Calculated properties

| Crystal | Case | Theory | Remark | Force pulling the Br back (at 14.98 fs) [eV/Å] | Force pulling the Br back (at 30.81 fs) [eV/Å] | Force pulling the Br back (at 45.37 fs) [eV/Å] | Force pulling the Br back (at 63.37 fs) [eV/Å] | Force pulling the Br back (at 84.37 fs) [eV/Å] | Force pulling the Br back (at 105.37 fs) [eV/Å] |
|---|---|---|---|---|---|---|---|---|---|
| initially bare monoclinic HfO2(-111), then modified (O replaced by 2 Br: 0.8 per nm²) | recoil ejection of Br from the surface, Br atom 0.20 Å below the topmost atom, with 2 Br-Hf bonds to the surface, 5.881 eV recoil along the outward surface normal, 1.31 nm² cell, 0 K, single trajectory | r2SCAN molecular dynamics | the fragment may still share charge with the slab where its flight was stopped | 1.80 | 1.82 | 1.54 | 1.22 | 0.90 | 0.68 |